Computed values

HSE06 gives an O atom (bonded to 3 Al at 1.75 to 1.87 Å; 2.9 Å from the defect's centre; 2.8 Å into the amorphous Al2O3 from the interface) at an O vacancy (charge +2; 0.8 Å into the amorphous Al2O3 from the interface) in a stack of Al$_{2}$O$_{3}$ on In$_{0.5}$Ga$_{0.5}$As(001) with cation termination (remark: one small model of the interface; the alloy is an ordered stand-in; atoms move off their sites) a ground-state IAO charge of O of -0.88 e. HSE06 gives an added O atom (bonded to 1 Si at 1.62 Å and 1 Hf at 1.97 Å with an angle of 149°; 0.7 Å into the amorphous SiO2 from the interface) at interstitial O (charge 0; 0.7 Å into the amorphous SiO2 from the interface) in a stack of amorphous HfO$_{2}$/amorphous SiO$_{2}$ heterostructure (remark: one small model of the interface; includes a wider rearrangement of the stack; atoms move off their sites) a ground-state IAO charge of O of -0.82 e.